Computed values

Calculations on orthorhombic antimony dioxide (Pna2₁, No. 33) with DFT (r2SCAN) yield a shear modulus G of 73 GPa and an elastic modulus (E) of 178 GPa.
With r²SCAN+rVV10, we obtain for orthorhombic Si₃As₂S₃ (Cmc2₁, No. 36) a cell volume per atom of 21.6 Å³/atom.
Calculations on triclinic Cs₅InTe₃ (P1, No. 1) with DFT (r2SCAN) yield a shear modulus G of 5 GPa and an elastic modulus (E) of 12 GPa.
With r²SCAN+rVV10, we obtain for tetragonal Co₃MnSe₄ (P4/nmm, No. 129) an E_form of -0.37 eV atom⁻¹.
Calculations on BaSrTiF6 (P21/c) with r²SCAN+U yield a cell volume per atom of 15.5 Å³/atom.
With DFT (r2SCAN), we obtain for orthorhombic Nb₂PdSn₂ (Imma, No. 74) an E_form of -0.25 eV atom⁻¹.
With DFT (r2SCAN), we obtain for cubic FeRh₃Al₄ (Im-3m, No. 229) a shear modulus G of 125 GPa and an elastic modulus (E) of 310 GPa.
Calculations on KAgFeF6 (I-4) with r²SCAN+U yield an E_form of -2.31 eV atom⁻¹.
Calculations on tetragonal La₂NbO₄ (I-4m2, No. 119) with DFT (r2SCAN) yield a crystal density of 6.14 g/cc, an energy relative to the most stable decomposition products of 108 meV atom⁻¹, a cohesive energy Ec of 6.86 eV atom⁻¹ and an electronic DOS g(EF) of 0.09 per eV per atom.
With DFT (r2SCAN), we obtain for trigonal CaAlGe₃ (P-3m1, No. 164) a cell volume per atom of 22.5 Å³/atom.
Calculations on MnSe (P4/nmm) with a test of r²SCAN's magnetic order (no splitting calculated) (remark: not an altermagnet) yield a HSE06 mean altermagnetic band splitting of 0.000 eV.
Calculations on orthorhombic CuSi₃ (Cmcm, No. 63) with DFT (r2SCAN) yield an E_form of 0.02 eV atom⁻¹.